First-principles data

When Mn5In [Cmmm] (-2% uniaxial strain along [010]) is calculated with DFT-r2SCAN (remark: doubtful: it relaxed to a cell whose proportions differ from the given one's by over 8%), the net magnetization is 3.1 μB per atom. When Sc4Fe2O [I4/mmm] is calculated with MACE-MPA-0 (machine-learned potential), the average volume per atom is 18 Å^3/atom. When C₁₆H₁₀ZnN₄O₂ [P1̄, No. 2] (pressurized to 2 GPa) is calculated with HSE06+D3, the calculated band gap E_g is 3.3 eV. When intermetallic Sc₄Co₂PdZn [R3̄m, No. 166] (ferromagnetic (0001) planes stacked antiferromagnetically) is calculated with vdW-DF2 (remark: doubtful: it includes the strain energy of another functional's geometry), the E − E(FM start) is 0.01 meV per Co atom. We ran r2SCAN+rVV10 on C₅₂H₄₆Se₄ [P1̄, No. 2] (remark: doubtful) and found that its m_e* is 8.27 m₀. We ran vdW-DF-C09 on InGaZnO4 [R3m] (+1.5% shear strain between [11-20] and [1-100]) (remark: doubtful) and found that its orientationally averaged effective hole mass (harmonic average) is 1.120 m₀. When beryllium mercury telluride (BeHg₂Te₃) [Cmc2₁, No. 36] is calculated with TASK, the m_e* is 0.09 m₀. When magnesium nickel platinum sulfide (Mg₄NiPtS₈) [C2/m, No. 12] (+0.8% uniaxial strain parallel to [100]) is calculated with DFT (LDA) (remark: doubtful: the average over energy may be far from the value at the Fermi level itself, and can even change the other way), the DOS within ~0.4 eV of E_F is 0.385 states/eV per atom. When intermetallic LiHfPd₂ [Fm3̄m, No. 225] is calculated with r2SCAN-L, the enthalpy of formation is -0.6 eV/atom. When calcium tin oxide (Ca₂SnO₄) [Pbam, No. 55] ((100) biaxial strain, ε = +2%) is calculated with HSE06+BSE, the n(589 nm) with excitonic effects is 2.035. We ran DFT-PBEsol on barium lanthanum manganese sulfide (BaLa₂MnS₅) [I4/mcm, No. 140] (spin polarisation off) and found that its ΔE vs. FM start is 1236 meV per Mn atom. When intermetallic BaNiSn₂ [Cmcm, No. 63] is calculated with DFT-r2SCAN, the compression modulus is 58 GPa.